Simulation summary

Compound, Symmetry, Case, Theory, Remark, Result
MnCu2Zn6, C2/m, "(0 1 0) surface, 5.7 Å thick film", r²SCAN, not the ground state, density of states within about 0.2 eV of the Fermi level 0.393 states/eV per atom; spin polarisation near the Fermi level -17.91 %; largest spin moment on one atom 4.165 μB
Ta3In, P4/mmm, "(1 1 0) surface, 12.1 Å thick film", BLYP, -, density of states within about 0.2 eV of the Fermi level 0.772 states/eV per atom
Ru5Co3, P3m1, -, PBEsol, -, density of states within about 0.2 eV of the Fermi level 0.997 states/eV per atom; spin polarisation near the Fermi level -3.69 %; shear modulus (Hill average) 165.8 GPa; Young's modulus (Hill average) 419.6 GPa; elastic constant C11 541.7 GPa; elastic constant C12 192.8 GPa
PdNi4, -, "(100) surface slab, ~7 Å thick ({211} of the parent cubic lattice), outermost Ni replaced by Pt", PBEsol, -, density of states within about 0.2 eV of the Fermi level 1.739 states/eV per atom; spin polarisation near the Fermi level -60.61 %; largest spin moment on one atom 0.758 μB
Rh2AgZn3, P4/mmm, "(1 1 0) surface, 8.6 Å thick film", PBEsol, -, density of states within about 0.2 eV of the Fermi level 0.438 states/eV per atom
IrNiCu2, P4mm, "(1 1 0) surface, 9.2 Å thick film", HSE06, -, density of states within about 0.2 eV of the Fermi level 0.669 states/eV per atom
TiPdIn, P-62m, "(10-10) surface, 4.4 Å thick film", r²SCAN, -, density of states within about 0.2 eV of the Fermi level 0.724 states/eV per atom; spin polarisation near the Fermi level 68.96 %; largest spin moment on one atom 0.701 μB
AlBiS2, R-3m, "(11-20) surface, 8.7 Å thick film", mBEEF, -, density of states within about 0.2 eV of the Fermi level 0.229 states/eV per atom